{"compound": "initially bare amorphous HfO₂, with O replaced by 2 F at 2.5 per nm²", "system": "recoil ejection of HfF from the surface, kick along the outward normal to the group HfF as a whole, which has 2 Hf-O and 2 Hf-F bonds to the surface and whose Hf lies 1.83 Å below the highest atom, 1.19 nm² cell at 0 K, one trajectory after a recoil of 17.18 eV, the departing fragment being the kicked atoms with any ligands that hung on them, less any that have broken away", "method": "r2SCAN molecular dynamics", "remark": "a learned potential made the glass", "largest surface-ward force on the departing fragment [eV/Å]": 9.59, "height of the departing fragment above its starting position at the greatest restoring force [Å]": 1.23}